formula, space group, system, method, remark, workfunction [eV]
ordered PtGe0.5Si0.5, -, "(100)-cut slab, about 7 Å thick (on the ordered crystal's own axes), with Pd for the outermost Ge", DFT-PBEsol, -, 4.93
ordered CaSn0.5Ge0.5, -, "(010)-cut slab, about 9 Å thick (on the ordered crystal's own axes), with Li for the outermost Ca", DFT-PBEsol, doubtful, 3.84
Co6Pd(1 0 0), "C2/m, monoclinic", 3.9 Å film, DFT-PBEsol, -, 4.56
L12 Pd3Sn(1 1 1), "Pm-3m, cubic", 11.5 Å film, SCAN, -, 4.76
CsCl-type AlRu(1 1 0), -, 6.3 Å film, DFT (LDA), -, 4.97
CaMg, -, "(11-20)-cut slab, about 7 Å thick ({110} on the underlying cubic axes), with Sr for the outermost Ca", DFT-PBE, -, 2.34
orthorhombic palladium monosilicide(1 0 0), -, 16.6 Å film, DFT-PBE, -, 4.90
HfNbS4, "P2/m, monoclinic", "freestanding sheet, 2 layers", PBE+D3(BJ), -, 5.40